DFT results

1. amorphous InGaZnO4 of low density (5.24 g/cm³), H atom (neighbours In at 1.78 Å (which has 4 O), Zn at 1.88 Å (4 O); nearest O at 2.44 and 2.65 Å) at an O vacancy holding one H (charge 0; as H on metal; the missing O was bonded to 2 In and 2 Zn; nearest metals In at 2.0 Å, Zn at 2.2 Å, Zn at 2.2 Å, In at 2.2 Å and Ga at 2.7 Å): r2SCAN (remark: not checked against measurements; a learned potential made the glass; it may ionize in a larger cell; this form is never the stable one in HSE06) ¹H isotropic hyperfine coupling constant 23.6 MHz, principal ¹H hyperfine coupling constant of least magnitude 20.6 MHz, second-strongest principal hyperfine coupling to the hydrogen-1 nucleus 21.4 MHz, A_max(¹H) (hyperfine principal value of largest magnitude) 28.7 MHz
2. clean (111) surface of rhodium, N atom (in NH2; bonded to 2 H, and to 2 Rh of the surface) of the adsorbed product of the step NH3 → NH2* + H* (NH3 dissociates at a bond to H), θ = 1.01 nm⁻²: PBEsol ΔSCF on r²SCAN+rVV10 geometries (remark: the product may have lower forms) BE(N 1s) relative to the Fermi edge with single-line experimental calibration 398.20 eV
3. elementary step Hf(CH3NCH2)* → CH3NCH2* + Hf* on an Si-terminated HfSi(210) slab (lattice setting b < c < a): harmonic transition-state theory on rev-vdW-DF2 (remark: this method missed its lab check on barriers; the saddle has no imaginary mode on a rigid slab) log₁₀ of the forward rate constant k_f (s⁻¹) at 200 °C -1.5, log₁₀ of the forward rate constant k_f (s⁻¹) at 300 °C 0.9, log₁₀ of the forward rate constant k_f (s⁻¹) at 400 °C 2.5, log10 of the backward rate constant in site⁻¹ s⁻¹ at 300 °C and unit coverages 10.9
4. non-crystalline In–Ga–Zn oxide with [In]:[Ga]:[Zn] = 2:3:1, In atom (bonded to 6 O at 2.10 to 2.61 Å), undefected host, quenched structure no. 7: HSE06 on r²SCAN geometries (remark: such values missed their lab check, which had only other elements; a learned potential made the glass) QCC C_Q for In-115 164 MHz
5. a-HfO2 surface at a coverage of 6.7 OH/nm², band of the symmetric Hf-O stretch of OH bonded to two Hf (2 modes per cell) at the reacting site after the step O-H* + HfCl4 → O-HfCl3* + HCl, in-plane cell area of 1.2 nm²: PBEsol (remark: not checked against measurements; one small patch, and a learned potential made the glass; the product may have lower forms; less sure, as it couples to atoms that were held; rough, from few k-points) infrared band strength per cell, summed over the two in-plane axes 65 km/mol
6. tetragonal SrTiO3 in I4/mcm, Au on Ti's site, net spin 0 μB at charge +1 and 1 μB at charge 0: DD-r²SCAN (remark: one charge is never the lowest (negative U); depends on the cell's size; may include a distortion of the host itself; such values missed their lab check) vertical PL energy, conduction band electron captured by the defect at q = +1 0.25 eV, vertical absorption energy for exciting an electron from the defect at charge 0 to the conduction band 2.98 eV, vertical transition energy for radiative hole capture, initial charge state 0 0.77 eV, vertical photoionization energy for hole emission from charge state +1 3.50 eV
7. the gas-phase dissociative ionization e⁻ + Nb(tBu)F4 → NbF4 + tBu⁺ + 2 e⁻: r²SCAN-D4//ωB97X-D3(BJ) (remark: not checked against measurements) thermochemical threshold at 0 K 8.74 eV
8. the gas-phase oxidative addition RhH(CO)3 + PH3 → RhH2(PH2)(CO)3: transition-state theory with Eckart tunneling on ωB97M-V//ωB97X-D3(BJ) (remark: this method missed its lab check on rates; may be far slower at low pressure) log10 per-collision reaction probability (HPL, 100 °C) -5.5, log10 per-collision reaction probability (HPL, 200 °C) -5.3, log10 per-collision reaction probability (HPL, 300 °C) -5.1, log10 per-collision reaction probability (HPL, 400 °C) -5.0
9. Co on Ru(0001)-supported pseudomorphic bilayer Ir (one adatom): RPBE (remark: the same calculation in r2SCAN+rVV10 missed its lab check on metal adatoms; the added element's arrangement is assumed) adsorption energy relative to the free atom (negative = bound) -3.668 eV
10. gas-phase reaction CoCl2 + HN(CH3)2 → Co(N(CH3)2)Cl + HCl: ωB97M-V//ωB97X-D3(BJ) (remark: this method missed its lab check on transition metals' reaction enthalpies) ΔH_rxn at 298 K 87.2 kJ mol⁻¹, Gibbs free energy change for the reaction at 100 °C and 1 bar 85.0 kJ mol⁻¹, Gibbs free energy change for the reaction at 200 °C and 1 bar 84.5 kJ mol⁻¹, Gibbs free energy change for the reaction at 300 °C and 1 bar 83.9 kJ mol⁻¹, Gibbs free energy change for the reaction at 400 °C and 1 bar 83.2 kJ mol⁻¹
11. zinc-blende SiGe in F-43m, P on Ge's site next to a vacancy of Si, an ordered alloy, net spin 0 μB at charge +1 and 1 μB at charge 0: r2SCAN (remark: one charge would lose its carrier to a band) generalised configuration coordinate offset ΔQ between the +1 and 0 charge states 3.09 amu^½ Å, ΔR_max between charge states +1 and 0 0.19 Å
12. gas-phase dissociative electron attachment e⁻ + ScCp2Br → ScCp2⁻ + Br: ωB97M-V//ωB97X-D3(BJ) (remark: not checked against measurements; a ground state's spin is unsure) thermochemical threshold at 0 K 4.41 eV
13. MgZnO2 in Pmc21, Au on Mg's site, an ordered alloy: r2SCAN Au–O nearest-neighbour bond length for charge +2 2.01 Å, off-center displacement of Au (charge state +2) 0.43 Å, Au–O nearest-neighbour bond length for charge 0 2.05 Å, off-center displacement of Au (charge state 0) 0.60 Å, Au–O nearest-neighbour bond length for charge -1 2.06 Å, off-center displacement of Au (charge state -1) 0.78 Å
14. single Sb adatom at a triangular-microfacet step edge (B step) on the (0001) face of Ti: transition-state theory on RPBE with PBEsol's prefactor (remark: the same calculation in r2SCAN+rVV10 missed its lab check on barriers; the prefactor is assumed, and may be tenfold off; only a scale, as the barrier is under 3 kT) interlayer mass-transport rate per path, exchange mechanism, downward, at 25 °C 1.9e+11 s⁻¹, interlayer mass-transport rate per path, exchange mechanism, downward, at 100 °C 3e+11 s⁻¹, interlayer mass-transport rate per path, exchange mechanism, downward, at 250 °C 5.1e+11 s⁻¹, interlayer mass-transport rate per path, exchange mechanism, downward, at 400 °C 6.8e+11 s⁻¹
15. ZrI2* → ZrI* + I* on D0₂₃-ZrAl3(110), Al-terminated: r²SCAN+rVV10//rev-vdW-DF2 (remark: the same calculation in rev-vdW-DF2 missed its lab check) intrinsic activation energy of the surface step, from the adsorbed reactant 0.69 eV
16. non-crystalline In–Ga–Zn oxide with [In]:[Ga]:[Zn] = 1:4:1, O atom (bonded to 1 In and 2 Ga; 3.21 Å from the defect) at an O vacancy (charge +2; the missing O was bonded to 2 Ga and 1 Zn; nearest metals Zn at 2.0 Å, Ga at 2.4 Å, Ga at 3.0 Å, Zn at 3.5 Å and In at 3.6 Å): HSE06 on r²SCAN geometries (remark: such values missed their lab check; a learned potential made the glass) C_Q(¹⁷O) 5.16 MHz